DFT results

With r2SCAN, we obtain for monoclinic AuAgMo16 [C2/m, no. 12] a mean distance from the Mo site to its 14 nearest neighbours of 2.921 Å. Calculations on monoclinic SnMo2Hf [P21/m, no. 11] with PBEsol yield a mean distance from the Mo site to its 14 nearest neighbours of 2.982 Å. With r2SCAN, we obtain for Mo8Al [C2/m] a mean distance from the Mo site to its 14 nearest neighbours of 2.905 Å.